Computed values

Within DFT (PBEsol), W2Mo5CrN8 [Pm, No. 6] is found to have a shortest Mo nearest-neighbour distance of 2.097 angstrom and a longest Mo bond length in the first coordination shell of 2.213 angstrom. Ti3MoSi2C6 [C2, No. 5] was studied in DFT (r2SCAN), where its shortest Mo nearest-neighbour distance equals 1.989 angstrom and its longest Mo bond length in the first coordination shell equals 2.006 angstrom. WMo3O12 [Pm] was studied in rev-vdW-DF2, where its shortest Mo nearest-neighbour distance equals 1.680 angstrom and its longest Mo bond length in the first coordination shell equals 2.130 angstrom. Within rVV10, MoO3-II [P21/m] is found to have a shortest Mo nearest-neighbour distance of 1.692 angstrom and a longest Mo bond length in the first coordination shell of 1.959 angstrom. Within rev-vdW-DF2, W2SnMoSe4Te4 [Cm, No. 8] is found to have a shortest Mo nearest-neighbour distance of 2.579 angstrom and a longest Mo bond length in the first coordination shell of 2.975 angstrom. Within DFT (r2SCAN), W2Mo2Ru3Rh [Pm, No. 6] is found to have a shortest Mo nearest-neighbour distance of 2.719 angstrom and a longest Mo bond length in the first coordination shell of 2.764 angstrom. Mo4Te3S5 [Cm, No. 8] was studied in PBE+D3(BJ), where its shortest Mo nearest-neighbour distance equals 2.384 angstrom and its longest Mo bond length in the first coordination shell equals 2.726 angstrom. Within DFT (PBEsol), Ta6Mo [C2/m, No. 12] is found to have a shortest Mo nearest-neighbour distance of 2.748 angstrom and a longest Mo bond length in the first coordination shell of 2.781 angstrom. W3MoSi8 [C2/m, No. 12] was studied in DFT (PBEsol), where its shortest Mo nearest-neighbour distance equals 2.603 angstrom and its longest Mo bond length in the first coordination shell equals 2.615 angstrom. Within DFT (PBEsol), MoCrBi4 [C2] is found to have a shortest Mo nearest-neighbour distance of 2.776 angstrom and a longest Mo bond length in the first coordination shell of 2.811 angstrom. Within DFT (PBE), WMoGe2Si2 [Cm, No. 8] is found to have a shortest Mo nearest-neighbour distance of 2.596 angstrom and a longest Mo bond length in the first coordination shell of 2.758 angstrom. WMoO6 [Imma] was studied in DFT (r2SCAN) (remark: doubtful: two programs disagree under PBEsol), where its shortest Mo nearest-neighbour distance equals 1.719 angstrom. NbW2Mo3 [C2/m, No. 12] was studied in DFT (LDA), where its shortest Mo nearest-neighbour distance equals 2.681 angstrom and its longest Mo bond length in the first coordination shell equals 2.732 angstrom. Mo3Al8 [C2/m, No. 12] was studied in DFT (r2SCAN), where its shortest Mo nearest-neighbour distance equals 2.543 angstrom and its longest Mo bond length in the first coordination shell equals 2.981 angstrom. WMoSSe3 [Cm, No. 8] was studied in PBE+D3(BJ), where its shortest Mo nearest-neighbour distance equals 2.411 angstrom and its longest Mo bond length in the first coordination shell equals 2.538 angstrom. Within DFT (r2SCAN), Hf2TiMoSi4 [Pm, No. 6] is found to have a shortest Mo nearest-neighbour distance of 2.629 angstrom and a longest Mo bond length in the first coordination shell of 2.737 angstrom. W3Mo2 [C2/m, No. 12] was studied in DFT (PBEsol), where its shortest Mo nearest-neighbour distance equals 2.722 angstrom and its longest Mo bond length in the first coordination shell equals 2.725 angstrom. Within DFT (PBEsol), W3MoO12 [P4mm] (remark: doubtful) is found to have a shortest Mo nearest-neighbour distance of 1.702 angstrom. Ta5MoC6 [C2/m] was studied in DFT (PBEsol), where its shortest Mo nearest-neighbour distance equals 2.210 angstrom and its longest Mo bond length in the first coordination shell equals 2.215 angstrom. ZrMo3Se3Te5 [Pm] was studied in PBE+D3(BJ), where its shortest Mo nearest-neighbour distance equals 2.511 angstrom and its longest Mo bond length in the first coordination shell equals 2.975 angstrom. Within r²SCAN+D3(BJ), NbMo3S7Se [Pm, No. 6] is found to have a shortest Mo nearest-neighbour distance of 2.401 angstrom and a longest Mo bond length in the first coordination shell of 2.531 angstrom. TaNbMo4P6 [Cm, No. 8] was studied in DFT (r2SCAN), where its shortest Mo nearest-neighbour distance equals 2.453 angstrom and its longest Mo bond length in the first coordination shell equals 2.493 angstrom. Within DFT (PBE), WMo3N4 [C2/m, No. 12] is found to have a shortest Mo nearest-neighbour distance of 2.183 angstrom and a longest Mo bond length in the first coordination shell of 2.191 angstrom. Within DFT (PBEsol), Mo3CrCN3 [Pm, No. 6] is found to have a shortest Mo nearest-neighbour distance of 2.095 angstrom and a longest Mo bond length in the first coordination shell of 2.181 angstrom. MoReS2Se2 [Cm, No. 8] was studied in PBE+D3(BJ), where its shortest Mo nearest-neighbour distance equals 2.395 angstrom and its longest Mo bond length in the first coordination shell equals 2.576 angstrom. ZrWMo2N4 [P2/m, No. 10] was studied in DFT (r2SCAN), where its shortest Mo nearest-neighbour distance equals 2.192 angstrom and its longest Mo bond length in the first coordination shell equals 2.229 angstrom. Mo4Se3S5 [Cm] was studied in r²SCAN+D3(BJ), where its shortest Mo nearest-neighbour distance equals 2.393 angstrom and its longest Mo bond length in the first coordination shell equals 2.530 angstrom. Nb2Mo2Se5Te3 [Pm, No. 6] was studied in PBE+D3(BJ), where its shortest Mo nearest-neighbour distance equals 2.541 angstrom and its longest Mo bond length in the first coordination shell equals 2.722 angstrom.